Computed values

[PBEsol on r²SCAN geometries] Al1 Os1 (Pm-3m, no. 221), Y at the Os position, chemical potentials bounded by the elemental phases or spontaneous vacancy formation, competing compounds not considered (remark: not checked against measurements): defect formation energy of dissolved Y, Os-rich chemical potentials, bulk Y reference = 1.30 eV, defect formation energy of dissolved Y, Al-rich chemical potentials, bulk Y reference = 0.59 eV
[DFT-r2SCAN] Mo3Al (Pm-3n), In on Mo's site (remark: not checked against measurements): solution energy of In relative to bulk In and bulk Mo = 2.32 eV
[RPBE on r²SCAN geometries] N1 Ta1 (P-6m2, no. 187), Sn at the N position (remark: not checked against measurements; may not be converged with the cell's size): defect formation energy of dissolved Sn, chemical potentials set by bulk Sn and N2 = 11.26 eV
[optB86b-vdW on r²SCAN geometries] B2 Nb1 (P6/mmm, no. 191), Zn at the B position (remark: not checked against measurements): solution energy of Zn relative to bulk Zn and bulk B = 2.72 eV